Task: estimate the r²SCAN result for an In atom (bonded to 6 O; 3.71 Å from the defect) at an O vacancy holding one H (charge +1; as H on metal; the missing O was bonded to 2 In and 2 Zn; nearest metals Zn at 1.7 Å, Zn at 1.8 Å, In at 2.5 Å, In at 2.7 Å and Zn at 3.6 Å) in amorphous In-Ga-Zn oxide (In:Ga:Zn = 3:1:1) (remark: not checked against measurements; a learned potential made the glass; without the cell's charged background, about 0.2 eV higher per unit of positive charge; with the core hole its sign may differ).
Answer: initial-state ΔBE(In 1s) vs. the In mean in the defect-free film -0.35 eV and initial-state In 1s core-level binding energy shift relative to the same atom in the defect-free structure 0.11 eV

Task: estimate the r2SCAN on r2SCAN+rVV10 geometries result for an F atom (bonded to Si of the surface) of reacted WF6 (split into F5W (on Ge and Si) and F (on Si)) on clean, dimerized Si0.5Ge0.5(100) with p(2x2) dimer buckling (0.82 nm⁻² coverage) (remark: one random arrangement of the alloy; other products may be lower; less sure, as electrons probably drifted into a level that the hole pulls down).
Answer: final-state Bader charge of F, including the core-hole charge -0.05 e and screening electrons gained by the adsorbate with the core hole (Bader count, which overstates charge transfer) 0.13

Q: What does PBEsol ΔSCF on r2SCAN+rVV10 geometries give for a C atom (bonded to H, N and 2 C; one of 4 alike) of intact adsorbed bis(N,N'-diisopropylacetamidinato)magnesium on α-cristobalite SiO2(101) with 4.9 single silanols per nm² (coverage 0.61 per nm²) (remark: not checked against measurements; at best metastable, as a reacted form is lower)?
A: The core-level C 1s binding-energy shift (relative to C bonded to H, N and 2 C in gaseous Mg(iPr-amd)2) is 0.03 eV.

Q: What does harmonic transition-state theory on optB88-vdW//rev-vdW-DF2 give for the reaction MoOCl4* → MoOCl3* + Cl* on Mo(321) precovered with 7.2 CH3 per nm² (1.11 nm² cell) (remark: the same calculation in rev-vdW-DF2 missed its lab check on clean surfaces' barriers; the saddle has no imaginary mode on a rigid slab; the layer rearranges into a higher form than its reference, and a lower one may exist; the search may have missed a lower arrangement of the layer; any barrier to entering the layer is left out; may be too fast, as any rise to the separated fragments isn't counted)?
A: The log10(sr) at 300 °C, with sr the reactive sticking coefficient without blocking by the layer is 0.0.

Task: estimate the GGA-PBEsol result for the band of the antisymmetric C-H stretch of CH3 bonded to N (the higher in wavenumber of 2 such; one mode per cell) at the reacting site after the step SiMe3(NMe2) → SiMe3* + NMe2* on bare hexagonal La2O3(0001) (1.2 nm² cell) (remark: such values missed their lab check in r2SCAN+rVV10; the product may have lower forms).
Answer: harmonic frequency ω 2935 cm⁻¹

Task: estimate the rev-vdW-DF2 result for a single Cl atom bound to the Si-terminated tetragonal WSi2(112) slab already carrying 16.9 F adatoms per nm² (1.24 nm² of surface per periodic cell) (remark: the surface itself rearranges; the layer rearranges into a higher form than its reference, and a lower one may exist; the layer has a lower arrangement that the search missed; may include a further rebuilding of the surface).
Answer: closest Cl(ads)–Si(surf) contact 2.04 Å

Task: estimate the PBEsol ΔSCF on r2SCAN+rVV10 geometries result for a C atom (bonded to 3 H and C; 1.6 Å above the adsorbate-free surface's top heavy atom) of intact adsorbed AlEt3 on (0001)-oriented β-Si3N4 with 6.0 F per nm² and 6.0 NH per nm² (0.67 nm⁻² coverage) (remark: not checked against measurements; at best metastable, as a reacted form is lower).
Answer: C 1s core-level shift with respect to C bound to 3 H and one C in gas-phase triethylaluminum -1.00 eV

Task: estimate the r2SCAN on HSE06 geometries result for substitutional Zr in diamond (carbon) (spin-1/2 center with charge +1, near-Cs symmetry).
Answer: combined contribution of all carbon atoms to the net spin magnetisation 0.84 electrons and combined contribution of all zirconium atoms to the net spin magnetisation 0.15 electrons

Q: What does HSE06 on r2SCAN geometries give for V-doped 4H-SiC (P6₃mc, 1.56% of Si sites substituted, 7.6×10²⁰ cm⁻³) (periodic supercell, dopant charge state q = 0, k site next to 4 C, undoped r2SCAN cell parameters, site point group Cs, SOC not included) (remark: not checked against measurements; another form is close in energy, and other methods may prefer it)?
A: The V share of the CB edge is 17 % and the minority-spin CBM minus majority-spin CBM is -0.014 eV.

Task: estimate the r2SCAN+rVV10 result for polar orthorhombic (Pca21) ZrO2 with Ga on 6.25% of the cation sites and compensating vacancies on 1.56% of the O sites (clamped to the polar phase's (001) plane at +3% biaxial strain, in its own lowest orientation, one quasi-random Zr30Ga2O63 cell) (remark: not checked against measurements).
Answer: theoretical band gap Eg (counting any defect levels) 3.95 eV

Task: estimate the PBEsol ΔSCF on r2SCAN+rVV10 geometries result for a surface Al atom (bonded to 3 O and Cl, and to O of the adsorbate; 1.8 Å below the adsorbate-free surface's top heavy atom) beside the adsorbed product of the step O-H* + AlMe2(OiPr) → O-AlMe(OiPr)* + CH4 on chlorine-passivated α-Al2O3(0001), 5.1 terminal Cl + 5.1 bridging OH per nm² (0.73 nm⁻² coverage) (remark: its lab check passed, but had no case like this; its calibration, in a metal, may not carry over; the product may have lower forms).
Answer: Al 2p3/2 BE (vs. E_vac of the adsorbate-free surface, one-point calibration to experiment) 81.32 eV

Q: What does RPBE//rev-vdW-DF2 give for chlorine adatom on Al-terminated Al3Ta(110) bearing 8.6 preadsorbed chlorine atoms per square nanometre (1.4 nm² of surface per periodic cell) (remark: the same calculation in rev-vdW-DF2 missed its lab check on clean surfaces; the surface itself rearranges; an adsorbed state may be short-lived; the layer has a lower arrangement that the search missed; may include a further rebuilding of the surface)?
A: The chemisorption or physisorption energy (negative if bound) is -2.41 eV.

Task: estimate the r2SCAN+rVV10 on rescaled r2SCAN geometries result for F bound to the V vacancy in vanadium carbide (Fm-3m) (F at V vacancy, 5 V and 10 C neighbours, host C displaced off lattice sites, vacancy formation included, F2 gas and elemental V references) (remark: not checked against measurements; run without spin, though r2SCAN would give the crystal moments).
Answer: solution energy E_sol excluding zero-point energy 1.01 eV and solution energy with zero-point vibrational energy (ZPVE) evaluated at the r2SCAN level 1.03 eV

Task: estimate the r2SCAN+rVV10 result for (Mg, W) co-doped CaTiO3 perovskite (1 Mg and 1 W on Ti sites per 8 f.u.) (minimum-energy configuration among those sampled, fully optimized, P1 symmetry, a ≤ b ≤ c in pseudocubic notation) (remark: not checked against measurements; the cell is polar, so this may be a frozen ferroelectric's response; includes local shifts around the defects).
Answer: ionic polarization calculated from formal charges 4.3 μC cm⁻²

Task: estimate the HSE06 on r2SCAN+rVV10 geometries result for layered hexagonal Al0.75Sc0.25N co-doped with 8.33 cat% Ca and 8.33 cat% Hf, held flat (no applied stress, one SQS realization with cell contents Al28Sc12Hf4Ca4N48) (remark: this method missed its lab check).
Answer: theoretical band gap Eg (counting any defect levels) 2.55 eV

Q: What does RPBE on r2SCAN geometries give for Fe diffusing by the vacancy mechanism in Ru2Al3 (I4/mmm) (on the Ru sublattice, in a pair with one Ru vacancy) (remark: not checked against measurements)?
A: The vacancy–solute binding energy, positive for attraction is 0.18 eV.

Task: estimate the r²SCAN result for a Ga atom (bonded to 4 O; to 5 O without the defect; 3.30 Å from the defect) at interstitial H (charge -1; as a hydroxyl; nearest metals Ga at 2.3 Å, Ga at 2.5 Å, In at 2.6 Å, In at 3.1 Å and In at 3.2 Å) in amorphous indium gallium zinc oxide with an atomic ratio of In:Ga:Zn = 3:2:1 (remark: such values missed their lab check; a learned potential made the glass; metals trap two of the electrons, and in HSE06 such forms are almost never as stable as charge +1; includes a lasting rearrangement of the glass).
Answer: ⁷¹Ga C_Q -17.4 MHz and asymmetry ηQ of the quadrupole coupling tensor 0.28

Task: estimate the HSE result for N on the O site neighboring Ti on the Zr site in monoclinic zirconia (P21/c) (charge 0, spin 1/2, on the O site with 3 Zr at a mean 2.09 Å, about C1 symmetry, nucleus: O with 1 Ti at 1.86 Å and 2 Zr at 2.15 to 2.22 Å, 2.66 Å from the atom with the most spin) (remark: this charge is never the stable one).
Answer: ¹⁷O A-tensor eigenvalue of smallest magnitude -3.41 MHz, oxygen-17 hyperfine interaction tensor eigenvalue with the middle absolute value -4.03 MHz, principal component of A(¹⁷O) with the largest absolute value -31.6 MHz and core-polarization contribution to the ¹⁷O isotropic hyperfine coupling constant 7.97 MHz

Q: What does r²SCAN give for O_i migration in Ta5N6 (P63/mcm) (highest-energy transition state of 3D migration, O with 3 Ta and 4 N neighbors, host N off-site) (remark: the real crystal is probably full of vacancies, unlike this ideal one)?
A: The minimum O-Ta distance is 1.90 Å, the minimum O-N distance is 2.17 Å, the distance from O to the nearest ideal N lattice site (vacant) is 1.39 Å and the O hop length is 2.09 Å.

Q: What does rev-vdW-DF2 give for the band of the scissor of GeH2 bonded to Ge (mixed with the scissor of GeH2 bonded to two Ge; one mode per cell) at the reacting site after the step Ge2H6(g) → Ge2H5* + H* (at neighbouring atoms of two dimers in one row (bare Si and bare Ge)) on clean Si(001)-(2×1) surface (cell covering 2.4 square nanometres) (remark: not checked against measurements; the product may have lower forms)?
A: The absolute IR intensity A per cell (E-field perpendicular to the surface) is 0.0 km/mol.

Q: What does HSE06 + one-dimensional multiphonon theory give for Hf on Al's site in wurtzite AlN (P63mc) (net spin 0 μB at charge +1 and 1 μB at charge 0) (remark: the carrier changes its orbital on the way; from an extrapolated curve; such values missed their lab check badly, and real capture can be far faster)?
A: The direct nonradiative multiphonon electron capture cross section at T = 300 K, initial charge state +1 is 6.2e-14 cm², the direct nonradiative multiphonon electron capture cross section at T = 150 K, initial charge state +1 is 1.4e-13 cm², the direct nonradiative multiphonon electron capture cross section at T = 450 K, initial charge state +1 is 3.7e-14 cm², the nonradiative electron capture coefficient at 300 K, direct multiphonon emission, for a center initially in charge state +1 is 1.3e-06 cm³/s and the activation energy of the electron capture cross-section near 300 K, charge state +1 is -0.03 eV.

Q: What does r2SCAN+rVV10 give for wurtzite-structure GaN containing 8.33 at.% lithium and 16.7 at.% zirconium relative to total cations (no applied stress, one SQS realization with cell contents Ga36Zr8Li4N48) (remark: this method missed its lab check)?
A: The in-plane optical dielectric constant (perpendicular to c) is 5.85 and the high-frequency dielectric constant parallel to the c axis is 6.00.

Task: estimate the B2GP-PLYP-D3(BJ)//ωB97X-D3(BJ) result for the gas-phase dissociation Y(OEt)3 → Y(OEt)2 + OEt (remark: not checked against measurements; a structure keeps a stray imaginary mode).
Answer: BDE at 0 K 4.71 eV

Q: What does PBEsol on HSE06 geometries give for Si on the Hf site neighboring the Cu interstitial in monoclinic hafnium oxide (charge +2, spin 1/2, about C1 symmetry, nucleus: Cu with 5 O at 1.91 to 2.24 Å, 1 Si at 2.52 Å and 1 Hf at 2.74 Å, part of the defect and with the most spin) (remark: transition-metal guests' couplings missed their lab check; much of the isotropic part may be the PAW potential's error; the orbital term is left out, and may be large)?
A: The isotropic ⁶³Cu HFCC is -203 MHz.

Q: What does RPBE on r2SCAN geometries give for Bi on the Ta site in ditantalum nitride (P-31m) (element-rich limits at μi = μi(pure element) or where a vacancy formation energy reaches zero, other compounds neglected) (remark: not checked against measurements)?
A: The heat of solution of bulk bismuth at the Ta-rich limit is 5.28 eV and the heat of solution of bulk bismuth at the N-rich limit is 4.10 eV.

Task: estimate the ωB97X-D3(BJ) result for an intermediate of the gas-phase ligand exchange Rh(C2H4)2(acac) + GeH4 → RhH(C2H4)2 + GeH3OC(CH3)(CHC(CH3)(O)) (singlet, whose only reacting bonds are the old Rh-O and the new Rh-H; acac: acetylacetonate).
Answer: Rh-O internuclear distance for the bond broken in going from reactants to products 2.05 Å, bond order (Mayer) of the Rh–O bond broken on going from reactants to products 0.78, Ge-H internuclear distance for the bond broken in going from reactants to products 2.57 Å, bond order (Mayer) of the Ge–H bond broken on going from reactants to products 0.07, Rh–H separation for the bond created by the reaction 1.54 Å and bond order (Mayer) of the Rh–H bond formed on going from reactants to products 0.86

Task: estimate the ωB97M-V//ωB97X-D3(BJ) result for the gas-phase dissociative electron attachment e⁻ + TeMePh → TePh + CH3⁻ (remark: not checked against measurements).
Answer: thermochemical threshold at 0 K 2.07 eV

Task: estimate the PBEsol with a finer k-mesh on r2SCAN+rVV10 geometries result for a shorted capacitor of wurtzite AlN (0001) between Pt(111) electrodes (8 cation planes thick, fcc Pt strained to fit the film, abrupt single-domain model, with 1/3 H added for each outermost cation at its top interface, polarized away from the top interface) (remark: not checked against measurements; an electrode reconstructed; an electrode reconstructed in the reference capacitor; includes any change in the interface's reconstruction).
Answer: interface hydrogenation energy with respect to the stoichiometric interface and H2 at 0 K, with no corrections applied -0.69 eV per H added

Q: What does r²SCAN give for the Fe interstitial in titanium diboride (P6/mmm) (remark: not checked against measurements; may not be converged with the cell's size)?
A: The solution energy of Fe relative to bulk Fe is 8.11 eV.

Task: estimate the rev-vdW-DF2 result for the surface reaction N2H4(ads) + CH3O(ads) → CH3OH(ads) + NH2NH(ads) on Hf/N-terminated HfN(100) (remark: not checked against measurements).
Answer: reaction energy relative to isolated adsorbed species, without coadsorbate interactions 0.67 eV

Task: estimate the LAK on r2SCAN geometries result for an O atom (bonded to 2 Ga and 1 Zn; 2.87 Å from the defect) at an O vacancy (charge 0; the missing O was bonded to 2 Ga and 1 Zn; nearest metals Ga at 1.7 Å, Ga at 1.7 Å, Zn at 2.8 Å, Ga at 3.2 Å and Ga at 3.3 Å) in amorphous indium gallium zinc oxide with an atomic ratio of In:Ga:Zn = 1:3:2 (remark: such values missed their lab check; a learned potential made the glass).
Answer: ¹⁷O C_Q 4.82 MHz

Task: estimate the rev-vdW-DF2 result for a SnS2-supported SnSSe layer (S-Sn-Se upward) in AbC BaC registry (atomic planes listed from the bottom, A/B/C for anions, layers strained to share one in-plane unit cell) (remark: not checked against measurements).
Answer: VBM relative to the vacuum level above -6.043 eV and conduction band minimum relative to the top vacuum level -5.288 eV